Computed values

Crystal & Symmetry & System & Method & Remark & Binding energy Eb between the vacancy and the H interstitial (zero-point vibrations omitted, positive if binding is favourable) [eV] & Eb(H–vacancy) for interstitial H (positive = bound, incl. r²SCAN ZPE) [eV] \\
\hline
Ta4N5 & I4/m & H trapped at a vacancy of Ta, H next to 1 N & RPBE on rescaled r²SCAN geometries & not checked against measurements & 1.08 & 1.09 \\